First-principles data

Crystal  Symmetry  Case  Functional  Remark  Result
gaseous Sb(SiMe3)  -  name: (trimethylsilyl)antimony  binary-encounter-Bethe (BEB) theory on Hartree-Fock orbitals with an ωB97M-V threshold  not checked against measurements  total cross section for ionization by electron impact at 8 eV 0.0490 Å²; total cross section for ionization by electron impact at 10 eV 1.17 Å²; total cross section for ionization by electron impact at 12 eV 2.42 Å²
gas-phase conversion of WOF4 to WO(CH3S)F3 via protonolysis by CH3SH with release of HF  -  -  ωB97X-D3(BJ)  -  reacting W-F bond length in reactant 1 1.85 angstrom; Mayer bond order (MBO) of the reactive W–F bond in the first reactant 1.02; q_Hirshfeld(W) in the first reactant 1.01 e; separation between the H and S atoms of the second reactant's reacting bond 1.34 angstrom; second-reactant Mayer bond order for the H–S bond that undergoes reaction 0.98
lone Hf ad-atom directly on AlN(10-10), with no layer in between  -  -  transition-state theory on HSE06//r²SCAN+rVV10 with r²SCAN+rVV10's prefactor  the same calculation in r2SCAN+rVV10 missed its lab check on barriers; the adatom is metastable, as it's lower once it enters or rearranges the surface  single-path hopping rate in the second most favourable direction at 25 °C 8e-41 s⁻¹; single-path hopping rate in the second most favourable direction at 100 °C 4.2e-30 s⁻¹; single-path hopping rate in the second most favourable direction at 250 °C 7e-18 s⁻¹; single-path hopping rate in the second most favourable direction at 400 °C 4.2e-11 s⁻¹
individual antimony adatom on the surface of monolayer 1T-PtSe2  -  -  transition-state theory on rev-vdW-DF2  the same calculation in r2SCAN+rVV10 missed its lab check on barriers; the prefactor is assumed, and may be tenfold off  hop frequency per pathway in the easiest direction at 25 °C 400 s⁻¹; hop frequency per pathway in the easiest direction at 100 °C 56000 s⁻¹; hop frequency per pathway in the easiest direction at 250 °C 1.7e+07 s⁻¹; hop frequency per pathway in the easiest direction at 400 °C 4.3e+08 s⁻¹
N on Si's site near the interface of pseudomorphic Si0.75Ge0.25 on Si(001)  -  d = 0.3 Å into Si from interface 1, 4 bonded Si neighbours  HSE06  one site in one model; this method missed its lab check; includes rebonding  optical (vertical) defect level for charge +1 → 0, referenced to the valence band edge of Si0.75Ge0.25 0.49 eV; lattice relaxation energy following the vertical +1 → 0 transition 0.36 eV; optical (vertical) defect level for charge 0 → +1, referenced to the valence band edge of Si0.75Ge0.25 -0.26 eV; lattice relaxation energy following the vertical 0 → +1 transition 0.39 eV; mass-weighted atomic displacement on charge capture or emission, ΔQ (+1/0) 5.4 amu^½ Å
HfC  Fm-3m  mode I cleavage on (110), for a stepped cleave in a cell measuring 4.64 by 6.56 Å  r2SCAN  not checked against measurements  ideal work of separation to form two relaxed surfaces in the most favorable configuration found with r2SCAN 5.79 J/m2
Zn2SnO4 (P4122) doped with 3.1×10^21 cm^-3 Mo on Sn sites (25% substitution)  -  neutral dopants in a periodic supercell, undoped r2SCAN lattice parameters, without SOC  HSE06 on r²SCAN geometries  not checked against measurements  mean energy of the majority-spin Mo d level in the conduction band relative to the VBM 4.14 eV; lower edge of the majority-spin Mo d band in the conduction band relative to the VBM 3.91 eV; top of the spin-majority Mo d-derived band in the CB, measured from the VBM 4.27 eV; occupation of the Mo d level in the conduction band in the majority-spin channel 0.0 %; localisation on the Mo atom of the majority-spin Mo d band in the conduction band 78 %
homogeneous gas reaction of RhH(CO)3 with N2O yielding RhH(O)(CO)3 and N2 by transfer of an oxygen atom  -  -  transition-state theory with Eckart tunneling on r²SCAN-D4//ωB97X-D3(BJ)  the same calculation in ωB97M-V missed its lab check on rates; part of the path wasn't followed, so the barrier may be higher; a far lower saddle may exist  log10 rate constant (cm3 molecule-1 s-1, 100 °C, high-P limit) -38.4; log10 rate constant (cm3 molecule-1 s-1, 200 °C, high-P limit) -32.9; log10 rate constant (cm3 molecule-1 s-1, 300 °C, high-P limit) -29.3; log10 rate constant (cm3 molecule-1 s-1, 400 °C, high-P limit) -26.7
In2O3 in the amorphous phase  -  O atom (bonded to 4 In; to 3 In without the defect; 2.64 Å from the defect) at interstitial H (charge -1; as H on metal; nearest metals In at 2.0 Å, In at 2.1 Å, In at 2.4 Å, In at 2.8 Å and In at 3.3 Å)  HSE06 on r²SCAN geometries  such values missed their lab check; a learned potential made the glass; usually not the lowest form at this charge; the sign means little, as η is near 1  ¹⁷O C_Q -3.26 MHz
Ni3Al  Pm-3m  N trapped at a vacancy of Ni, N next to 5 Ni  r2SCAN  not checked against measurements; run without spin, though r2SCAN would give the crystal moments  ZPE-uncorrected E_bind(N_i–vacancy) with attraction taken as positive 0.44 eV; vacancy trapping energy of interstitial nitrogen with zero-point correction (positive when trapping is favorable) 0.45 eV
baddeleyite-type HfO2  -  Sn–Nb complex (Sn_Hf–Nb_Hf), charge -2, spin 1/2, about C1 symmetry, nucleus: Nb with 7 O at 1.95 to 2.28 Å, part of the defect and with the most spin  HSE06  transition-metal guests' couplings missed their lab check; much of the isotropic part may be the PAW potential's error; the PAW potential put a test molecule's isotropic part far off; the orbital term is left out, and may be large  smallest-magnitude ⁹³Nb A-tensor eigenvalue -133 MHz; intermediate-magnitude principal value of the ⁹³Nb hyperfine tensor -198 MHz; ⁹³Nb principal hyperfine coupling constant of largest magnitude -472 MHz; core-polarisation (CP) term in the isotropic HFCC of niobium-93 -48.5 MHz
ZnO  P6_3mc  B4 structure, stretched in the [2-1-10] direction, other stresses relaxed to a constant 2 GPa hydrostatic tension, stress and strain as increments from the hydrostatic state  r2SCAN  -  shortest Zn–O bond length at peak stress among bonds present in the unstrained crystal 2 angstrom; longest Zn-O distance at maximum stress among pairs that are neighbours in the undeformed lattice 2.06 angstrom
ZB GaAs  -  Ga–Ga complex (Ga_As–Ga_As), charge -1, spin 1/2, about C1 symmetry, nucleus: Ga with 3 As at 2.45 Å and 1 Ga at 2.55 Å, 2.55 Å from the atom with the most spin  HSE06  sensitive to the k-mesh  integrated spin magnetization in the atom's Voronoi volume 0.192 electrons; integrated s spin density inside the atomic PAW sphere 0.021 electrons; l = 1 component of the spin population in the atom's PAW sphere 0.145 electrons; d-orbital spin population in the atom's PAW sphere 0.012 electrons
amorphous mixed oxide of indium, gallium and zinc in the atomic proportions 2:3:1  -  11 O atoms (those within 4 Å of the defect) at an O vacancy (charge 0; the missing O was bonded to 3 In and 1 Ga; nearest metals In at 1.7 Å, In at 2.3 Å, Ga at 2.5 Å, Ga at 2.8 Å and In at 2.8 Å)  r2SCAN  not checked against measurements; a learned potential made the glass  mean initial-state O 1s core-level shift (CLS) in binding energy vs. the same atoms without the defect 0.08 eV
gaseous Sc(iPr)Cl2  -  name: dichloro(isopropyl)scandium  r²SCAN-D4//ωB97X-D3(BJ)  not checked against measurements  ionisation energy (vertical) 8.49 eV; adiabatic ionization potential with rearrangement of the cation 7.71 eV; EA_vert 0.76 eV; adiabatic EA (anion rearranges during geometry optimization) 1.15 eV; VDE of the rearranged anion 1.57 eV
amorphous oxide of In and Zn in the atomic ratio 2:1  -  In atom (bonded to 6 O; 3.73 Å from the defect) at interstitial H (charge -1; as a hydroxyl; nearest metals Zn at 2.4 Å, In at 2.5 Å, Zn at 2.6 Å, In at 2.8 Å and In at 3.1 Å)  LAK on r²SCAN geometries  such values missed their lab check, which had only other elements; a learned potential made the glass; metals trap two of the electrons, and in HSE06 such forms are almost never as stable as charge +1; includes a lasting rearrangement of the glass  nuclear quadrupole interaction constant C_Q(¹¹⁵In) 106 MHz
Mo3Si  Pm-3n  substitutional Sb on the Mo site, rich limits from the elemental reference phases or the onset of spontaneous vacancy formation, neglecting secondary compound phases  optB86b-vdW on r²SCAN geometries  not checked against measurements  heat of solution of bulk antimony at the Mo-rich limit 3.51 eV; heat of solution of bulk antimony at the Si-rich limit 3.11 eV
gaseous ZrCp(NMe2)  -  name: (cyclopentadienyl)(dimethylamido)zirconium  G0W0@ωB97X-D3(BJ)//ωB97X-D3(BJ)  not checked against measurements  BE of occupied level 19 (levels counted from the highest, degeneracies grouped) 34.6 eV; BE of occupied level 20 (levels counted from the highest, degeneracies grouped) 35.7 eV
amorphous oxide of In and Ga in the atomic ratio 2:1  -  In atom (bonded to 6 O at 2.10 to 2.46 Å), defect-free quenched configuration #6  r²SCAN with semicore states  such values missed their lab check, which had only other elements; a learned potential made the glass  nuclear quadrupole interaction constant C_Q(¹¹⁵In) 276 MHz
alpha-quartz GeO2  -  substitutional Co on the Ge site  r²SCAN with HSE06 band edges  less sure for a partly filled d or f shell; the host's gap may be too narrow; this method missed its lab check  donor level (+/0) above E_v 1.21 eV; donor level (+/0) below E_c 4.28 eV; acceptor level (0/−) above E_v 3.37 eV; acceptor level (0/−) below E_c 2.12 eV
amorphous SiO2 surface carrying 4.1 × 10¹⁴ OH/cm²  -  band of the symmetric Si-Cl stretch of Cl bonded to Si (the higher in wavenumber of 2 such; one mode per cell) at the reacting site after the step O-H* + Si2Cl6 → O-Si(SiCl3)Cl2* + HCl (SiCl3 = trichlorosilyl), A_cell = 1.5 nm²  rev-vdW-DF2  not checked against measurements; one small patch, and a learned potential made the glass; the product may have lower forms; less sure, as it couples to atoms that were held  infrared band strength per cell for out-of-plane polarisation 23 km/mol
a-Si:H with C_H = 10 at.% (simulation cell: H12Si108)  -  reaction Si-Si + HCl → Si-Cl + H-Si of one molecule with one Si-Si bond, at one 2.29 Å bond picked for a low transition state, with the attacked Si bonded to 4 Si, and the leaving Si to 4 Si at angles of 62°, 111° and 138° to the bond, at the transition state  r²SCAN+rVV10  a learned potential made the glass; the attacked bond doesn't fully break  partial-Hessian imaginary frequency (remaining host atoms fixed) 812 cm⁻¹; distance between the attacked and leaving Si atoms 2.38 angstrom; d(Si–Cl) between the attacked atom and the Cl from the molecule 2.88 angstrom; distance d(Cl–H) between the molecule's Cl and the H being transferred 1.62 angstrom; distance between the leaving Si and the transferred H 1.94 angstrom
silicon nitride wet-etch step in which water, aided by NH3, cleaves the Si-N bond of the model cluster Si(NH2)2(OH)-NH2 in aqueous solution  -  plus 3 explicit H2O, etchant conc. 1 M, proceeding associatively on a path other than the lowest found  ωB97M-V/SMD//B3LYP-D4  this method missed its lab check; ωB97M-V's Si-N barriers are far below those from measured etch rates  Gibbs free energy barrier at 25 °C (largest rise from the reactants or any preceding minimum) 61.2 kJ mol⁻¹
β-Ga2O3  C2/m  H–Fe complex (H_i–Fe_Ga), 6-fold O-coordinated Ga site, mean distance 2.00 Å, total magnetic moment 4 μB for q = +2 and 5 μB for q = +1  HISS  the pair isn't bound at some charges; the host also self-traps holes; such barriers missed their lab check, and real ones can be far lower  classical hole capture barrier at charge +1 from the configuration coordinate diagram 0.10 eV; E_b (Marcus), hole capture, q = +1 0.12 eV